Simulation summary

r²SCAN+U+rVV10 gives MgTiI₄ (#10) a distance between the nearest magnesium and iodine atoms of 2.92 angstrom and a distance between the nearest titanium and iodine atoms of 2.93 angstrom.
HSE predicts that CaAu2F8 (I422) has a theoretical smallest valence-to-conduction band separation at the same k-point of 4.19 eV, a theoretical E_g^SOC of 4.16 eV and a theoretical SOC-corrected minimum direct gap of 4.16 eV.
r²SCAN predicts that Zr₂TiPd₉ (#123) has a principal EFG component V_zz at the Zr site of -0.02 ×10²¹ V/m², a principal EFG component V_zz at the Ti site of 1.39 ×10²¹ V/m², an electric field gradient asymmetry η at the titanium nucleus of 0.00, a Ti NQCC (absolute value) of 8.30 MHz and a Ti NQR frequency ν_NQR (highest line) of 1.78 MHz.
r²SCAN+U gives FeCrO₃ (#148) an effective density of states for holes at T = 300 K of 4.7e+20 cm^-3, a splitting between the top valence band and the next same-spin band of 0.10 eV and a magnitude of the VBM offset between spin channels of 0.82 eV.
r²SCAN predicts that Ba₃Mg (#123) has a σ_abs/V for a small spherical nanoparticle in water at λ = 400–700 nm of 40 μm²/μm³ and a σ_abs/V for a small spherical nanoparticle in water at λ = 700–1350 nm of 9.1 μm²/μm³.
HSE predicts that RaSrI₄ (#166) has a theoretical band gap E_g of 4.31 eV.
HSE gives La2PdPt3As4 (P-4m2) a theoretical E_g^SOC of 0.00 eV.
r²SCAN + spin-orbit coupling predicts that K₃AsS₄ (#62) has a valence-band spin splitting of 0.00 meV, a linear spin-splitting coefficient for holes of 0.00 eV Å, a conduction-electron spin splitting of 0.00 meV and a k-linear conduction-band spin-splitting coefficient of 0.00 eV Å.
r²SCAN predicts that BaCu₃F₉ (#38) has a splitting between the top valence band and the next same-spin band of 0.14 eV.
r²SCAN+rVV10 predicts that Sc₄BBr₆ (#55) has a principal EFG component V_zz at the B site of -0.21 ×10²¹ V/m², an electric field gradient asymmetry η at the boron nucleus of 0.44, a B NQCC (absolute value) of 0.207 MHz and a B NQR frequency ν_NQR (highest line) of 0.107 MHz.
r²SCAN gives ZrNi₂Ir (#59) a Ni NQCC (absolute value) of 4.75 MHz and a Ni NQR frequency ν_NQR (highest line) of 2.39 MHz.
r²SCAN+rVV10 gives MnVS₄ (#10) a V NQCC (absolute value) of 5.45 MHz and a V NQR frequency ν_NQR (highest line) of 1.15 MHz.
r²SCAN predicts that YMgRhPd (F-43m) has a plasma frequency ω_p of 4.54 eV, a √⟨v_F²⟩ of 5.10 ×10⁵ m/s and a resistivity–mean free path product (ρλ) of 13.4 ×10⁻¹⁶ Ω m².
r²SCAN+rVV10 predicts that Tl3TcF7 (Cm) has a splitting between the top valence band and the next same-spin band of 0.01 eV.
r²SCAN+U gives LiVPO4 (Cmcm) a net spin moment of 0.00 μB per atom.
r²SCAN+rVV10 gives Ba₂SnS₄ (#11) a distance between the nearest tin and sulfur atoms of 2.38 angstrom and a distance between the nearest barium and sulfur atoms of 3.15 angstrom.